DFT results

KTaWO6 [Ima2]
functional: r2SCAN meta-GGA
ρ: 5.88 g/cm³
E_hull (compound itself excluded from the hull): -10 meV per atom
atomization energy per atom: 6.45 eV/atom

PdRh₂Te₆ [No. 12]
functional: r2SCAN meta-GGA
ρ: 8.01 g/cm³
E_hull (compound itself excluded from the hull): 27 meV per atom
atomization energy per atom: 3.58 eV/atom
N(E_F): 0.37 per eV per atom

B2 AuCd
functional: r2SCAN meta-GGA
ρ: 13.64 g/cm³
E_hull (compound itself excluded from the hull): 5 meV per atom
atomization energy per atom: 2.46 eV/atom
N(E_F): 0.24 per eV per atom
lab value: AuCd (trigonal, P31m): density 14.02 g/cm³ (298 K, X-ray density, X-ray diffraction)

Sr₄GeN₄ [No. 14]
functional: r2SCAN meta-GGA
ρ: 4.83 g/cm³
E_hull (compound itself excluded from the hull): -6 meV per atom
atomization energy per atom: 4.15 eV/atom

Th2AsON [P3m1]
functional: r2SCAN meta-GGA
ρ: 9.47 g/cm³
E_hull (compound itself excluded from the hull): -25 meV per atom
atomization energy per atom: 7.02 eV/atom

Ba₃SiO₅ [No. 140]
functional: r2SCAN meta-GGA
ρ: 5.75 g/cm³
E_hull (compound itself excluded from the hull): -5 meV per atom
atomization energy per atom: 5.93 eV/atom

Sn₃Mo₁₅Se₁₉ [No. 11]
functional: r2SCAN meta-GGA
ρ: 6.52 g/cm³
E_hull (compound itself excluded from the hull): 13 meV per atom
atomization energy per atom: 4.41 eV/atom
N(E_F): 0.09 per eV per atom

Ag₁₆CdBe₇Ge₈S₃₂ [No. 82]
functional: r²SCANh
ρ: 4.53 g/cm³
E_hull (compound itself excluded from the hull): 6 meV per atom